PBEsol gives S substituting for Al at the coincidence interface of Al3Sc(111) with N-terminated TiN(111) (solute coverage 1 atom per 0.87 nm², 1:4 coincidence cell, 0° rotation, TiN strained -3.4% and -3.4%) (remark: the same calculation in r2SCAN missed its lab check; an idealized interface, with no sites tried inside the TiN; the conductor would break within itself first) a Δ(2γ_int) per solute atom in the Rice-Wang model, solute on the TiN fracture surface (negative = embrittling) of -0.08 eV.

PBEsol on rescaled r2SCAN geometries gives an isolated [110] wire in vacuum, 0.47 nm in diameter, of Al3Ti (titanium trialuminide) (space group I4/mmm, No. 139) (D022, Al4Ti2 per repeat unit, i.e. 6 atoms) (remark: this method missed its lab check on elements' work functions; partly reconstructed from the ideal cut; counted from a Fermi level inside its gap) a workfunction ϕ of 4.04 eV.

rev-vdW-DF2 predicts that the band of the bend of OH bonded to two Hf (the highest in wavenumber of 4 such; one mode per cell) at the reacting site after the step O-H* + Si(nPr)Cl3 → O-Si(nPr)Cl2* + HCl on hydroxylated (-111) surface of monoclinic HfO2 with 2.3 terminal OH/nm² and 2.3 bridging OH/nm² (cell area 1.3 nm²) (remark: not checked against measurements; the product may have lower forms) has an IR intensity per cell with the field normal to the surface of 2.6 km/mol.

PBEsol on HSE06 geometries predicts that an O vacancy (charge +2; 5.3 Å into the amorphous Al2O3 from the interface at the C face (000-1) of 4H-SiC; nearest its centre are Al at 2.0 Å, O at 2.2 Å and O at 2.5 Å) in a stack of Al2O3/4H-SiC(0001) (remark: atoms' shifts narrowly missed their lab check; one small model of the interface; includes a wider rearrangement of the stack) has an initial-state contribution to the defect-induced O 1s binding-energy shift of an atom 2.7 Å from the defect's center of 0.65 eV, a defect-induced Al 2p BE shift without final-state effects (one atom 2.9 Å from the defect center, lower signed value of the 2 site types there) of 0.51 eV, a defect-induced Al 2p core-level binding energy shift (initial-state approximation, single atom at 2.9 Å from the defect centre, higher-valued of 2 groups there) of 1.32 eV, an initial-state contribution to the defect-induced O 1s binding-energy shift of an atom 2.9 Å from the defect's center of 0.35 eV, a defect-induced O 1s BE shift without final-state effects (one atom 3.1 Å from the defect center, lower signed value of the 2 site types there) of 0.45 eV and a defect-induced O 1s core-level binding energy shift (initial-state approximation, single atom at 3.1 Å from the defect centre, higher-valued of 2 groups there) of 0.53 eV.

B2GP-PLYP-D3(BJ)//ωB97X-D3(BJ) predicts that the gas-phase dissociative ionization e⁻ + ZnH(NMe2) → ZnH + NMe2⁺ (rearranged) + 2 e⁻ (remark: not checked against measurements) has a reaction threshold energy from thermochemistry at 0 K of 8.74 eV.

ωB97M-V//r2SCAN+rVV10 predicts that the etch reaction CuI(s) + PMe3(g) → CuI(PMe3)(g) of CuI(s) (space group F-43m) (remark: only r2SCAN+rVV10 has a lab check's verdict) has an overall reaction energy per atom removed of 0.38 eV.

HSE06 predicts that a complex of substitutional magnesium on the aluminum site and substitutional yttrium on the aluminum site (Mg_Al–Y_Al) in wurtzite aluminium nitride (charge 0, spin 1/2, about Cs symmetry, nucleus: N with 4 Al at 1.85 to 1.91 Å, 2.8 Å from the atom with the most spin, mean of 2 alike) has a ¹⁴N principal hyperfine coupling constant (smallest in magnitude) of -0.21 MHz, a ¹⁴N principal hyperfine coupling constant (middle by magnitude) of -0.22 MHz, an A(¹⁴N) principal value (largest in magnitude) of 7.68 MHz and a core polarisation term of the ¹⁴N isotropic HFCC of -2.48 MHz.

HSE06 predicts that diffusion of oxygen-site nitrogen via oxygen vacancies in theta-aluminum(III) oxide (path: the lowest for long-range travel along one line, charge -1) (remark: a rival form or path lies close; not checked against measurements) has a migration volume (positive if pressure raises the barrier) of 1.9 Å^3, a slope of migration energy vs. tensile biaxial strain in the (001) plane of -33 meV/% and a strain derivative of the migration barrier for uniaxial stress along [100] (tensile strain positive) of 64 meV/%.